Calculated properties

| Crystal | Symmetry | System | Theory | Remark | Result |
|---|---|---|---|---|---|
| NbP | Pnma | on the lattice of WP | PBEsol+DMFT | - | largest local d moment surviving at long times in the paramagnet 0.064 μB; max. d-shell μ_inst 1.707 μB; effective mass enhancement 1.078 |
| Cu2 Ga1 In1 S2 Se2 | Fmm2, No. 42 | -0.75% axial strain in the [010] direction | r²SCAN | - | cell parameter a 7.822 angstrom; b lattice parameter 7.848 angstrom; lattice parameter c 11.13 angstrom; mass per unit volume 5.187 g/cm³; mean distance to the closest neighbouring atom 2.350 angstrom; smallest first-neighbour distance of selenium 2.414 angstrom |
| As2 In3 Sb1 | I-4m2, No. 119 | - | r²SCAN | without LO-TO splitting | ω_max(Γ) 206 cm^-1 |
| As1 Ga2 In2 Sb3 | R3m, No. 160 | - | MACE-MPA-0 (machine-learned potential) | - | B0 45 GPa |